Formula	Space group	Method	Formation energy [eV/atom]
Y-Ni-Rh compound Y4NiRh3	Pmmm	r2SCAN	-0.73